crystal	case	method	remark	lower limit of lg(r_TiN(100)/r_Si3N4) at 150 °C	lower limit of lg(r_TiN(100)/r_Si3N4) at 250 °C	lower limit of lg(r_TiN(100)/r_Si3N4) at 350 °C	log10(r_TiN(100)/r_Si3N4) upper bound (150 °C)	log10(r_TiN(100)/r_Si3N4) upper bound (250 °C)	log10(r_TiN(100)/r_Si3N4) upper bound (350 °C)
bare TiN(100) versus amorphous Si3N4 with 4.3 NH2 and 4.3 NH per nm²	initial uptake of tricarbonyl(trimethylenemethane)ruthenium after the inhibitor ethanol (100 Pa; a full layer wherever it stays), precursor at 10 Pa	transition-state theory on rev-vdW-DF2//r2SCAN+rVV10 (no better than guessing on published processes)	this method missed its lab check on sticking probabilities; first steps on ideal surfaces, not a film's selectivity; one patch of a glass that a learned potential made; the limits are for a further step that takes 1 s or no time; the slab has a lower form; this approach missed its lab check on selectivity; uptake on Si3N4 is rough; uptake on TiN(100) may be too low	-22.4	-19.0	-18.0	-17.2	-13.5	-11.2